Computed values

formula & symmetry & functional & theoretical band gap [eV] \\
\hline
rhombohedral Sr2BiI & R-3m & HSEsol & 1.48 \\